Calculated properties

[r2SCAN+rVV10] α-cristobalite SiO2 (101) with silanol number αOH = 4.9 nm⁻² (single silanols), O atom (in C10H10LaO3; bonded to 2 O) of the adsorbed product of the step O-La(C5H5)2* + O3 → O-La(C5H5)(C5H5O3)* (earlier: LaCp3 binds at O-H and loses Cp as CpH), surface coverage 0.61 nm⁻² (remark: the product may have lower forms): smallest bonded O–O distance = 1.43 angstrom, d_max(O–O) = 1.46 angstrom, z − z(top heavy atom of the adsorbate-free surface) = 2.9 angstrom
[DD-PBE0 on HSE06 geometries] monoclinic hafnium oxide (space group P2_1/c, #14), (La_Hf–Li_i) defect complex, charge +2, spin 1, about C1 symmetry, nucleus: Hf with 7 O at 2.04 to 2.20 Å and 1 Li at 2.51 Å, 2.08 Å from the atom with the most spin (remark: the isotropic part lacks core polarization): isotropic hyperfine coupling constant of ¹⁷⁷Hf = -11.3 MHz, ¹⁷⁷Hf dipolar HFC A_dip (A∥ = A_iso + 2A_dip) = 0.38 MHz
[HSE] bixbyite yttrium oxide, Co_Y center, charge +2, spin 3, on the Y site with 6 O at a mean 2.28 Å, about C1 symmetry, nucleus: O with 1 Co at 1.83 Å and 3 Y at 2.40 to 2.46 Å, 1.83 Å from the atom with the most spin (remark: a lower, rearranged state exists): ¹⁷O isotropic hyperfine coupling constant = -12.3 MHz, A_dip(¹⁷O) (A∥ = A_iso + 2A_dip) = -3.19 MHz, e²qQ/h for ¹⁷O = -3.18 MHz, η = 0.19, net spin within the atom's Voronoi cell = 0.376 electrons, PAW-sphere s spin population of the atom = 0.011 electrons
[ωB97M-V//r2SCAN+rVV10] CF2 adsorbed on the clean α-Al2O3(1-102) surface, molecular adsorption, coverage 0.82 nm⁻² (remark: not checked against measurements; at best metastable, as a reacted form is lower in r2SCAN+rVV10; a bond of the surface opens): Ead (negative values indicate attraction to the surface) = -1.25 eV
[harmonic transition-state theory on optB88-vdW//rev-vdW-DF2] dissociation of adsorbed Mo((CH3)3CN)2(N(CH3)2)2 into Mo((CH3)3CN)(N(CH3)2)2 and (CH3)3CN, both adsorbed, on molybdenum (321) precovered by 5.4 Si atoms per square nanometre, cell cross-section 1.67 nm^2 (remark: the same calculation in rev-vdW-DF2 missed its lab check on clean surfaces' barriers; may be too fast, as any rise to the separated fragments isn't counted): log10 of the rate constant of the forward reaction in s⁻¹ at 200 °C = 5.3, log10 of the rate constant of the forward reaction in s⁻¹ at 300 °C = 6.8, log10 of the rate constant of the forward reaction in s⁻¹ at 400 °C = 7.8, log10 of the fraction of gas-phase collisions with the surface that lead to reaction at 300 °C = 0.0
[r²SCAN] amorphous phase of In-Ga-Zn-O with 2:3:1 cation stoichiometry, Ga atom (with a share of the trapped electrons; neighbours O at 1.93, 1.97, 2.04 and 2.25 Å; nearest metal Ga at 2.38 Å; 4.48 Å from the defect) at interstitial H (charge -1; as a hydroxyl; nearest metals Ga at 2.1 Å, Ga at 2.3 Å, In at 2.4 Å, Zn at 2.7 Å and Zn at 3.2 Å) (remark: such values missed their lab check; a learned potential made the glass; the structure isn't a minimum in HSE06; metals trap two of the electrons, and in HSE06 such forms are almost never as stable as charge +1): C_Q(⁷¹Ga) = -13.6 MHz, quadrupole asymmetry parameter η = 0.76
[GGA-PBEsol] Ag transport along the (10-12)/[1-210] symmetric tilt grain boundary in hexagonal close-packed Ru (remark: the same calculation in r2SCAN missed its lab check): vacancy-mediated migration barrier of substitutional Ag on Ru sites along [1-210], as an Ag–vacancy pair = 2.79 eV, vacancy-mediated migration barrier of substitutional Ag on Ru sites along [10-1-1], as an Ag–vacancy pair = 3.52 eV
[rev-vdW-DF2] the reaction Ir(CH3C(O)CHC(CH2)O)(acac)* → Ir(acac)* + CH3C(O)CHC(CH2)O* on Ir(100), acac: acetylacetonate (remark: this method puts whole depositions too far uphill): ΔE of reaction with adsorbates at infinite separation = -0.29 eV